Computed values

At the PBEsol level, Ca2TiPtO6 [C2/m] (-1% biaxial strain in the (010) plane) shows a volume per atom of 10.9 Å3/atom.
At the SevenNet-l3i5 (machine-learned potential) level, NiCoB2 [Pmn2_1] shows an E_f of -0.33 eV per atom.